Computed values

RPBE on rescaled r2SCAN geometries gives an unsupported (111) film with a thickness of 1.81 nm, made of AlRu (space group #221) (21 atomic layers, both faces Al-terminated) a Fermi-level DOS per atom of 0.865 states/(eV atom).
HSE06 on r2SCAN geometries predicts that an In atom (bonded to 5 O; 3.52 Å from the defect) at an O vacancy (charge 0; the missing O was bonded to 1 In and 2 Zn; nearest metals In at 1.7 Å, Zn at 1.7 Å, Zn at 2.6 Å, In at 3.5 Å and In at 3.6 Å) in amorphous ternary oxide containing indium and zinc in a mole ratio of 5 to 1 (remark: such values missed their lab check, which had only other elements; a learned potential made the glass) has a ¹¹⁵In nuclear quadrupole coupling constant (C_Q) of 206 MHz.
ωB97M-V//ωB97X-D3(BJ) predicts that the gas-phase dissociation AlMe(vinyl)⁺ → AlMe + C2H3⁺ (remark: not checked against measurements) has a reaction energy for dissociation at 0 K of 4.52 eV.
r2SCAN predicts that a Zn atom (neighbours O at 1.89, 1.93 and 2.03 Å; H at 1.66 Å; nearest metal Zn at 2.90 Å; 1.66 Å from the defect) at interstitial H (charge 0; as H on metal; nearest metals Zn at 1.7 Å, Zn at 1.8 Å, Zn at 2.5 Å, Zn at 3.1 Å and In at 3.3 Å) in amorphous In-Zn oxide (In:Zn = 1:2) (remark: a learned potential made the glass; the structure isn't a minimum in HSE06; the isotropic part lacks core polarization; this form is never the stable one in HSE06) has an a$_{iso}$(⁶⁷Zn) of -7.3 MHz, a ⁶⁷Zn HFC tensor principal value of least magnitude of 4.6 MHz, a ⁶⁷Zn hyperfine principal value (intermediate in magnitude) of -9.2 MHz and a principal ⁶⁷Zn HFCC (largest in magnitude) of -17.2 MHz.